DFT results

r2SCAN+rVV10 run on bare diamond(100), with symmetric dimers (2×1), surface C atom (bonded to 3 C, and to Si of the adsorbate; 0.2 Å above the adsorbate-free surface's top heavy atom) beside reacted SiMe3(NMe2) (split into C4H12NSi (on C) and CH3 (on C)), coverage 0.99 per nm² (remark: other products may be lower) finished: smallest bond length d(C–C) = 1.55 Å, largest bonded C–C distance = 1.67 Å, C–Si bond length to the adsorbate = 1.95 Å